| Compound | Space group | Theory | Computed maximum bandgap in the neighbourhood of the Fermi energy [eV] | Computed HOMO-LUMO energy gap ΔE_HL [eV] | observed |
|---|---|---|---|---|---|
| hexagonal MgCdZnO3 | No. 186 | HSE | 2.092 | 2.092 | - |
| zinc-blende ZnS | - | HSE | 3.392 | 3.392 | band gap 3.68 eV (cubic, 298 K) |